Computed values

Q: What does r2SCAN+rVV10 give for rhombohedral Ga1 O4 Sc1 Zn1 (#160)?
A: The shear modulus is 68 GPa and the Young's modulus is 182 GPa.

Q: What does r2SCAN+U give for monoclinic Cu2 O4 Y1 (#15)?
A: The formation energy is -1.93 eV per atom.

Task: estimate the r²SCAN result for Ti3AlO (Pm-3m) (remark: the magnetic order is undecided).
Answer: magnetic moment 0.28 μB per atom

Q: What does r2SCAN+rVV10 give for monoclinic Bi8 Co1 Ga15 P8 (#5)?
A: The bulk modulus is 63 GPa.

Task: estimate the r2SCAN+U result for SrBiVO5 (P-1).
Answer: volume 15.9 Å³ per atom

Q: What does r²SCAN give for monoclinic Fe1 Te31 Zr32 (#8)?
A: The volume is 24.7 Å³ per atom.

Task: estimate the r²SCAN result for the (0001) surface of ZrFe3Ge2 (P6/mmm) (slab: large).
Answer: adsorption energy of O by r2SCAN -0.65 eV

Q: What does r²SCAN give for the (201) face of monoclinic S2 Se3 Y4 (#12)?
A: The surface energy is 0.51 J/m².

Q: What does r²SCAN give for orthorhombic samarium(III) telluride (Sm₂Te₃) (#62)?
A: The shear modulus is 28 GPa and the Young's modulus is 72 GPa.

Q: What does r²SCAN give for monoclinic C3 Mo2 Th2 (#12)?
A: The shear modulus is 93 GPa and the Young's modulus is 235 GPa.

Task: estimate the r²SCAN result for tetragonal Fe1 Ge1 V2 (#131).
Answer: bulk modulus 170 GPa

Task: estimate the the study of a defect (r2SCAN, against HSE06's band edges) result for interstitial Fe in chalcopyrite ZnGeSb2 (I-42d).
Answer: defect's formation energy in mid-gap, under the growth that favours it 2.12 eV and interstitial's formation energy in mid-gap, from its element 2.02 eV

Task: estimate the HSE06 result for orthorhombic Ga20 La11 Lu1 O48 (#22).
Answer: computed band gap 4.82 eV

Q: What does r²SCAN give for the (113) face of tetragonal Ir5 Rh1 V2 (#123)?
A: The work function is 4.94 eV.

Task: estimate the r2SCAN+rVV10 result for the (130) face of orthorhombic S4 Sc6 Si1 (#63).
Answer: work function 3.25 eV

Q: What does r²SCAN give for tetragonal Ga4 Li3 Mn1 (#139)?
A: The largest atomic moment is 3.59 μB, the magnetisation is 0.00 T, the size of the spin polarisation at Fermi level is 0.00 % and the lead of parallel spins over the best other order is -31 meV per magnetic atom.

Task: estimate the r²SCAN result for the (10-12) surface of GdAl2Si2 (P-3m1).
Answer: work function 4.25 eV

Task: estimate the r2SCAN+rVV10 result for orthorhombic Bi1 Ge4 Te5 (#71).
Answer: density 6.83 g/cm³, energy above competing phases 122 meV/atom, cohesive energy 3.11 eV/atom and states at Fermi level 0.36 per eV per atom

Task: estimate the r²SCAN result for B at an interstitial site (Bᵢ) in tetragonal Co1 Si4 (#139).
Answer: binding energy of one added B atom -2.07 eV, volume that one added B atom takes up 11.0 Å³ and change of the cell's net moment with one B atom added 0.00 μB

Task: estimate the r2SCAN+rVV10 result for Ge3Sb4O12 (I-43d).
Answer: shear modulus 40 GPa and Young's modulus 94 GPa

Q: What does r²SCAN give for Pb2B2O5 (P1)?
A: The bulk modulus is 51 GPa.

Task: estimate the r²SCAN result for tetragonal B2 Cr1 Ir5 Mg2 (#127).
Answer: magnetic moment 0.00 μB per atom

Q: What does r²SCAN give for Ca2Zn6Si3 (P-62m)?
A: The volume is 18.0 Å³ per atom.

Task: estimate the B3LYP result for monoclinic Al1 As16 Mg7 Zn16 (#12).
Answer: formation energy -0.39 eV per atom